Simulation summary

Within SevenNet-0 (machine-learned potential), TiFeCoSi in P4222 is found to have a V/N of 12 Å3/atom. LiBa2CuP2 in P-6m2 was studied in HSE06, where its heat of formation equals -0.9 eV per atom. Zr5In2Sn in I4/mmm was studied in OFR2, where its electronic density of states near the Fermi level (within about 0.2 eV) equals 0.871 states/eV per atom. Within PBEsol, Ag2MnGaSe4 in C2 is found to have an electronic density of states near the Fermi level (within about 0.4 eV) of 0.305 states/eV per atom, a spin polarisation of the electronic states near the Fermi level of 93.19 % and a maximum local spin moment of 3.760 Bohr magnetons. Within MS0, Co3Ag4Cu in P2/m is found to have an electronic density of states near the Fermi level (within about 0.2 eV) of 0.388 states/eV per atom, a spin polarisation of the electronic states near the Fermi level of -31.53 % and a maximum local spin moment of 2.136 Bohr magnetons. Mn2Ge in P63/mmc (spins alternating (11-20) planes) was studied in HSE12s (remark: doubtful: it includes the strain energy of another functional's geometry), where its E − EFM (FM-initialized reference) equals -65.75 meV per Mn atom. HfNi6As in P4/mmm was studied in MACE-MPA-0 (machine-learned potential), where its G_VRH equals 77.23 GPa, its VRH-averaged elastic modulus E equals 202.3 GPa, its stiffness matrix element C11 equals 263.0 GPa, its stiffness matrix element C12 equals 130.8 GPa, its stiffness matrix element C13 equals 136.4 GPa and its stiffness matrix element C33 equals 258.4 GPa. Pd4In3Sn2Sb in P3m1 was studied in revTPSS, where its computed Eg equals 0.0 eV. W3S2Se2Te2 in P3m1 (-2% biaxial strain in the (0001) plane) was studied in vdW-DF-cx, where its E(ε) − E(0) equals 13.01 meV per atom and its mean in-plane stress σ∥ (positive = tensile) equals -5.126 GPa. Within HSE06, In4AlN3P2 in Cm is found to have a computed Eg of 0.0 eV. ZnInGaSe3Te in P1 (P1 order with 100% unlike pairs) was studied in r2SCAN, where its V/N equals 28 Å3/atom. W2Co3Ag3 in Amm2 (at 5 GPa) was studied in EAM (force field), where its V/N equals 14 Å3/atom. Within PBEsol, PbMnWO6 in P312 (remark: without LO-TO splitting) is found to have a maximum zone-center phonon frequency (no LO-TO splitting) of 772 cm-1. As measured, ZrPt3 (P63/mmc) has a formation enthalpy of -552 kJ/mol (298 K). Within PBEsol, L12 ZrPt3 is found to have a heat of formation of -1.1 eV per atom. In the lab, CdO (Fm-3m) at ambient pressure shows an optical gap of 2.2 eV. Within r2SCAN, CdO in P63mc (at 16 GPa) is found to have a computed Eg of 0.0 eV. AgFeClBr3 in P1 was studied in N12 (remark: doubtful: it includes the strain energy of another functional's geometry), where its heat of formation equals -0.4 eV per atom.